Simulation summary

compound & symmetry & system & method & remark & result \\
\hline
Mg2TeSe & I-42d & interstitial Se & r2SCAN+rVV10 with HSE06 band edges & further charges may be stable & number of unpaired electrons (q = +1) 1; number of unpaired electrons (q = 0) 0.00; number of unpaired electrons (q = -2) 0.00 \\
CuAu-ordered GaAlN2 & P-4m2 & Mg on Al's site & r2SCAN with HSE06 band edges & further charges may be stable & number of unpaired electrons (q = 0) 1; number of unpaired electrons (q = -1) 0.00 \\
ordered Mg₀.₅Cd₀.₂₅Zn₀.₂₅Se & I-42m, No. 121 & Zn-site vacancy (VZn) & r2SCAN+rVV10 with HSE06 band edges & further charges may be stable & number of unpaired electrons (q = +2) 0.00; number of unpaired electrons (q = -1) 1; number of unpaired electrons (q = -2) 0.00 \\
CsRb₂CdH₅ & I4/mcm, No. 140 & Ba-on-Rb substitution (BaRb) & r2SCAN with HSE06 band edges & further charges may be stable & number of unpaired electrons (q = +1) 0.00; number of unpaired electrons (q = 0) 1 \\
R-Nb2O5 & C2/m & Cr on Nb's site & r2SCAN with HSE06 band edges & - & number of unpaired electrons (q = +1) 0.00; number of unpaired electrons (q = 0) 1; number of unpaired electrons (q = -1) 2; number of unpaired electrons (q = -2) 3 \\
zinc monoxide & - & Pd-on-Zn substitution (PdZn) & r2SCAN with HSE06 band edges & - & number of unpaired electrons (q = +1) 3; number of unpaired electrons (q = 0) 2; number of unpaired electrons (q = -1) 1 \\
lead fluoride sulfate & C2/c, No. 15 & O-on-F antisite defect (OF) & r2SCAN with HSE06 band edges & - & number of unpaired electrons (q = +1) 0.00; number of unpaired electrons (q = 0) 1; number of unpaired electrons (q = -1) 0.00 \\
ordered Ge₀.₅Si₀.₅S₂ & I-4, No. 82 & S-on-Ge antisite defect (SGe) & r2SCAN with HSE06 band edges & - & number of unpaired electrons (q = +2) 0.00; number of unpaired electrons (q = +1) 1; number of unpaired electrons (q = 0) 0.00; number of unpaired electrons (q = -1) 1; number of unpaired electrons (q = -2) 0.00 \\
cubic Zn₂Ti₃O₈ & - & N-on-O substitution (NO), Wyckoff site 8c, atomic coordinates 0.39, 0.39, 0.39 & r2SCAN with HSE06 band edges & further charges may be stable & number of unpaired electrons (q = +3) 0.00; number of unpaired electrons (q = +2) 1; number of unpaired electrons (q = -1) 0.00 \\
LiCaYBr6 & P-31c & Ca on Y's site & r2SCAN+rVV10 with HSE06 band edges & further charges may be stable & number of unpaired electrons (q = 0) 1; number of unpaired electrons (q = -1) 0.00 \\
Ag10Si3S11 & P-1 & N on S's site, site 2i at 0.48 0.4 0.43 & r2SCAN with HSE06 band edges & - & number of unpaired electrons (q = 0) 1; number of unpaired electrons (q = -1) 0.00 \\
La₂MgZnTe₅ & Cmc2₁, No. 36 & Al-on-Mg substitution (AlMg) & r2SCAN+rVV10 with HSE06 band edges & further charges may be stable & number of unpaired electrons (q = +1) 0.00; number of unpaired electrons (q = 0) 1 \\
NdBi2O4Br & P4/mmm & Bi vacancy & r2SCAN with HSE06 band edges & - & number of unpaired electrons (q = +1) 2; number of unpaired electrons (q = 0) 1; number of unpaired electrons (q = -1) 0.00; number of unpaired electrons (q = -3) 0.00 \\
AgAlP2S6 & Fdd2 & N on S's site, site 16b at 0.02 0.24 0.5 & r2SCAN with HSE06 band edges & - & number of unpaired electrons (q = +1) 0.00; number of unpaired electrons (q = 0) 1; number of unpaired electrons (q = -1) 0.00 \\
germanium disulphide & P4₂/nmc, No. 137 & Ga-on-Ge substitution (GaGe) & r2SCAN+rVV10 with HSE06 band edges & further charges may be stable & number of unpaired electrons (q = 0) 1; number of unpaired electrons (q = -1) 0.00 \\
ZnAu₂F₈ & P2₁/c, No. 14 & Al-on-Zn substitution (AlZn) & r2SCAN with HSE06 band edges & further charges may be stable & number of unpaired electrons (q = +1) 0.00; number of unpaired electrons (q = 0) 1 \\
hexagonal perovskite Ba₅Ta₄O₁₅ & - & Ta self-interstitial (Taᵢ) & r2SCAN with HSE06 band edges & further charges may be stable & number of unpaired electrons (q = +5) 0.00; number of unpaired electrons (q = +3) 0.00; number of unpaired electrons (q = +2) 1 \\
ordered ZnTe₀.₁₂₅Se₀.₈₇₅ & F-43m, No. 216 & Se-on-Zn antisite defect (SeZn), Wyckoff position 16e at (0.13, 0.13, 0.13) & r2SCAN with HSE06 band edges & - & number of unpaired electrons (q = +2) 0.00; number of unpaired electrons (q = +1) 1; number of unpaired electrons (q = 0) 0.00; number of unpaired electrons (q = -1) 1; number of unpaired electrons (q = -2) 0.00 \\
Rb₆InP₃S₁₄ & C2/c, No. 15 & As-on-S substitution (AsS), site (0.13, 0.39, 0.24), multiplicity 8, Wyckoff letter f & r2SCAN+rVV10 with HSE06 band edges & - & number of unpaired electrons (q = +1) 0.00; number of unpaired electrons (q = 0) 1; number of unpaired electrons (q = -1) 0.00 \\
KF·2H2O & Pmc21 & K vacancy & r2SCAN+rVV10 with HSE06 band edges & further charges may be stable & number of unpaired electrons (q = 0) 1; number of unpaired electrons (q = -1) 0.00 \\
NbS3 & P21/c & Br on S's site, site 4e at 0.13 0.07 0.92 & r2SCAN+rVV10 with HSE06 band edges & - & number of unpaired electrons (q = +1) 0.00; number of unpaired electrons (q = 0) 1; number of unpaired electrons (q = -1) 0.00 \\
YGaS₃ & Ama2, No. 40 & S-site vacancy (VS), Wyck. 4b, frac. coords. 0.25 0.07 0.71 & r2SCAN+rVV10 with HSE06 band edges & - & number of unpaired electrons (q = +2) 0.00; number of unpaired electrons (q = 0) 0.00; number of unpaired electrons (q = -1) 1; number of unpaired electrons (q = -2) 0.00 \\
magnesium disulfate & P-1, No. 2 & C-on-O substitution (CO), site multiplicity 2, Wyckoff letter i, coordinates 0.22, 0.52, 0.86 & r2SCAN with HSE06 band edges & - & number of unpaired electrons (q = +2) 0.00; number of unpaired electrons (q = +1) 1; number of unpaired electrons (q = 0) 0.00; number of unpaired electrons (q = -1) 1; number of unpaired electrons (q = -2) 0.00 \\
BiRhSe & P2₁3, No. 198 & N-on-Se substitution (NSe) & r2SCAN with HSE06 band edges & - & number of unpaired electrons (q = +1) 0.00; number of unpaired electrons (q = 0) 1; number of unpaired electrons (q = -1) 0.00 \\
KAuS₅ & Ibam, No. 72 & N-on-S substitution (NS), Wyckoff position 8j (0.07, 0.16, 0) & r2SCAN with HSE06 band edges & - & number of unpaired electrons (q = +1) 0.00; number of unpaired electrons (q = 0) 1; number of unpaired electrons (q = -1) 0.00 \\
Tl₃VSe₄ & I-43m, No. 217 & Fe-on-vanadium substitution (Fe_{V}) & r2SCAN+rVV10 with HSE06 band edges & further charges may be stable & number of unpaired electrons (q = +3) 0.00; number of unpaired electrons (q = +1) 2; number of unpaired electrons (q = 0) 3; number of unpaired electrons (q = -1) 4; number of unpaired electrons (q = -2) 5 \\
hafnium(IV) oxide & Pca2₁, No. 29 & Co interstitial (Coᵢ) & r2SCAN with HSE06 band edges & further charges may be stable & number of unpaired electrons (q = +3) 0.00; number of unpaired electrons (q = +1) 2; number of unpaired electrons (q = 0) 1; number of unpaired electrons (q = -1) 0.00 \\
Ca₅(BO₃)₃F & Cm, No. 8 & Ca-site vacancy (VCa), Wyck. 4b, frac. coords. 0.11 0.38 0.29 & r2SCAN with HSE06 band edges & - & number of unpaired electrons (q = -1) 1; number of unpaired electrons (q = -2) 0.00 \\
Al₂Te₅ & C2/m, No. 12 & Te-site vacancy (VTe), site multiplicity 4, Wyckoff letter i, coordinates 0.41, 0, 0.12 & r2SCAN+rVV10 with HSE06 band edges & further charges may be stable & number of unpaired electrons (q = 0) 0.00; number of unpaired electrons (q = -1) 1; number of unpaired electrons (q = -2) 0.00 \\
Ba₃(VO)₂(PO₄)₄ & P-1, No. 2 & Si-on-vanadium substitution (Si_{V}) & r2SCAN with HSE06 band edges & - & number of unpaired electrons (q = +1) 0.00; number of unpaired electrons (q = 0) 1; number of unpaired electrons (q = -1) 0.00 \\
antiperovskite Sr₃GeO & Pnma, No. 62 & O-on-Ge antisite defect (OGe) & r2SCAN+rVV10 with HSE06 band edges & further charges may be stable & number of unpaired electrons (q = +1) 1; number of unpaired electrons (q = 0) 0.00 \\
Sr₃P₄ & Fdd2, No. 43 & P-site vacancy (VP), Wyck. 16b, frac. coords. 0.09 0.17 0.99 & r2SCAN+rVV10 with HSE06 band edges & further charges may be stable & number of unpaired electrons (q = +1) 0.00; number of unpaired electrons (q = 0) 1 \\